Calculated properties

compound, symmetry, case, functional, reflectivity at 589 nm [%], n(589 nm), k (589 nm), n(193 nm), k (193 nm)
Hg6STe5, P3m1, -, SCAN+rVV10, 36.12, 3.682, 1.065, 1.359, 2.013
S2Se4SnTa2, P3m1, -, r²SCAN+D3(BJ), 25.93, 3.040, 0.308, 2.097, 2.179
Ge2Ni3Pd, P4mm, -, mBEEF, 54.12, 3.069, 3.194, 1.545, 1.954
Al2OTi6, P-3m1, under 6 GPa, TASK, 53.74, 3.255, 3.169, 1.420, 1.951